Simulation summary

formula	space group	case	functional	remark	result
wurtzite CdTe	P6_3mc, #186	n-type carriers	PBEsol on HSE06 bands with spin–orbit coupling	-	conductivity effective mass m*_a (300 K) 0.11 mₑ; transport effective mass in the c direction at 300 K 0.099 mₑ
wurtzite ZnO	-	n-type carriers	PBEsol on HSE06 bands	-	transport effective mass at 300 K 0.26 mₑ; DOS effective mass including valley degeneracy at 300 K 0.25 mₑ; effective DOS N_eff (T = 300 K) 0.31 ×10¹⁹ per cm³; modeled Seebeck coefficient at a carrier concentration of 1 × 10¹⁸ cm⁻³ and 300 K -280 μV/K; ε_inf 4.10; static relative permittivity 9.2
MgB4	Pnma, #62	positive charge carriers (holes)	PBEsol on HSE06 bands	Along at least one direction, the mobility isn't converged	conductivity effective mass m*_a (300 K) 0.13 mₑ; conductivity effective mass m*_b (300 K) 0.68 mₑ; transport effective mass in the c direction at 300 K 0.54 mₑ
wurtzite BP	P63mc	holes	PBEsol on HSE06 bands with spin–orbit coupling	-	conductivity effective mass m*_a (300 K) 0.41 mₑ; transport effective mass in the c direction at 300 K 0.57 mₑ
wurtzite AlN	P6_3mc, #186	positive charge carriers (holes)	PBEsol on HSE06 bands with spin–orbit coupling	-	conductivity effective mass m*_a (300 K) 3.4 mₑ; transport effective mass in the c direction at 300 K 0.41 mₑ
chalcopyrite CdGeP2	I-42d, #122	n-type carriers	PBEsol on HSE06 bands	-	conductivity effective mass m*_a (300 K) 0.13 mₑ; transport effective mass in the c direction at 300 K 0.11 mₑ
rutile SnO2	P42/mnm	electrons	PBEsol on HSE06 bands	-	conductivity effective mass m*_a (300 K) 0.25 mₑ; transport effective mass in the c direction at 300 K 0.21 mₑ
rutile MgF2	P4_2/mnm, #136	n-type carriers	PBEsol on HSE06 bands	-	conductivity effective mass m*_a (300 K) 0.55 mₑ; transport effective mass in the c direction at 300 K 0.53 mₑ
α-SnSe	Pnma	electrons	PBEsol on HSE06 bands with spin–orbit coupling	-	conductivity effective mass m*_a (300 K) 0.46 mₑ; conductivity effective mass m*_b (300 K) 0.17 mₑ; transport effective mass in the c direction at 300 K 0.18 mₑ
SnGe3O8	Immm	holes	PBEsol on HSE06 bands	-	conductivity effective mass m*_a (300 K) 1.9 mₑ; conductivity effective mass m*_b (300 K) 1.3 mₑ; transport effective mass in the c direction at 300 K 1.2 mₑ
chalcopyrite CuBSe2	I-42d, #122	positive charge carriers (holes)	PBEsol on HSE06 bands with spin–orbit coupling	-	conductivity effective mass m*_a (300 K) 0.57 mₑ; transport effective mass in the c direction at 300 K 0.37 mₑ
layered LiNbO2	-	positive charge carriers (holes)	PBEsol on HSE06 bands	-	conductivity effective mass m*_a (300 K) 0.52 mₑ; transport effective mass in the c direction at 300 K 1.9 mₑ
Ca2SnO4	Pbam, #55	n-type carriers	PBEsol on HSE06 bands	-	conductivity effective mass m*_a (300 K) 0.43 mₑ; conductivity effective mass m*_b (300 K) 0.45 mₑ; transport effective mass in the c direction at 300 K 0.32 mₑ
MgZnSe2	P-4m2	holes	PBEsol on HSE06 bands with spin–orbit coupling	-	conductivity effective mass m*_a (300 K) 0.93 mₑ; transport effective mass in the c direction at 300 K 1.0 mₑ
Bi2O2Se	I4/mmm, #139	n-type carriers	PBEsol on HSE06 bands with spin–orbit coupling	The power factor isn't converged with the carriers' mesh of wavevectors	conductivity effective mass m*_a (300 K) 0.15 mₑ; transport effective mass in the c direction at 300 K 0.52 mₑ
chalcopyrite AgInS2	I-42d, #122	n-type carriers	PBEsol on HSE06 bands	-	conductivity effective mass m*_a (300 K) 0.18 mₑ; transport effective mass in the c direction at 300 K 0.17 mₑ
ordered Ga0.5Al0.5N	Pmc2_1, #26	positive charge carriers (holes)	PBEsol on HSE06 bands with spin–orbit coupling	-	conductivity effective mass m*_a (300 K) 1.8 mₑ; conductivity effective mass m*_b (300 K) 2.9 mₑ; transport effective mass in the c direction at 300 K 1.2 mₑ
beta-GaS	P6_3/mmc, #194	n-type carriers	PBEsol on HSE06 bands	-	conductivity effective mass m*_a (300 K) 0.46 mₑ; transport effective mass in the c direction at 300 K 1.4 mₑ
γ-GaSe	R3m	electrons	PBEsol on HSE06 bands	The mobility isn't shown to be converged with the carriers' mesh of wavevectors; Its two meshes differ by a factor of 1.5 or more, so the mobility and what follows from it may be far off	conductivity effective mass m*_a (300 K) 0.26 mₑ; transport effective mass in the c direction at 300 K 0.29 mₑ
hexagonal diamond Si	-	positive charge carriers (holes)	PBEsol on HSE06 bands with spin–orbit coupling	-	conductivity effective mass m*_a (300 K) 0.39 mₑ; transport effective mass in the c direction at 300 K 0.58 mₑ
2H-WSe2	P6_3/mmc, #194	positive charge carriers (holes)	PBEsol on HSE06 bands with spin–orbit coupling	-	conductivity effective mass m*_a (300 K) 0.60 mₑ; transport effective mass in the c direction at 300 K 1.1 mₑ
delafossite CuInO2	R-3m, #166	positive charge carriers (holes)	PBEsol on HSE06 bands	The power factor isn't converged with the carriers' mesh of wavevectors	conductivity effective mass m*_a (300 K) 1.7 mₑ; transport effective mass in the c direction at 300 K 10 mₑ
CdAs2	I4_122, #98	n-type carriers	PBEsol on HSE06 bands with spin–orbit coupling	-	conductivity effective mass m*_a (300 K) 0.50 mₑ; transport effective mass in the c direction at 300 K 0.11 mₑ